## Sc5SiSe4 (I4/m), (100) surface, 4.3 Å film
HSE06 results
remark: doubtful
electron work function: 3.16 eV

## orthorhombic copper zinc germanium sulfide
CAM-B3LYP results
computed widest band gap in the vicinity of the Fermi level: 4.520 eV
computed energy separation between the highest filled and lowest empty states: 4.520 eV
experiment: band gap = 2.2 eV (orthorhombic)

## spinel zinc gallate, Ge_Zn defect, 1 of 4 replaced
r2SCAN results
ΔE_sub: 3.07 eV

## C54 Al₂Ru, Pb_Al defect, 1 of 32 replaced
vdW-DF3-opt2 results
computed energy separation between the highest filled and lowest empty states: 0.000 eV

## HfNb2CN2 (I4mm), (110) surface, 8.9 Å film
r²SCAN+SOC results
electron work function: 2.91 eV

## AlGa₅P₅As (No. 1), O_P defect (site 4 of 5), 1 of 10 replaced
optB88-vdW results
remark: doubtful
total spin magnetic moment of the cell: 0.357 Bohr magnetons
highest spin magnetic moment among all atomic sites: 0.086 Bohr magnetons

## AlCrTaC(112̄0) slab (No. 187), thickness t = 4.5 Å
r2SCAN results
remark: doubtful: the cell's symmetry or starting geometry may have kept it from a lower structure
D(E) averaged from about 0.2 eV below to about 0.2 eV above EF: 0.447 states/eV per atom
spin polarization near EF: 15.91 %
highest spin magnetic moment among all atomic sites: 1.252 Bohr magnetons

## GaZnAgTe₃ (No. 8)
r2SCAN results
cell parameter a: 14.55 Å
unit-cell edge length b: 4.356 Å
lattice constant c: 6.300 Å
conventional-cell β: 115.6 °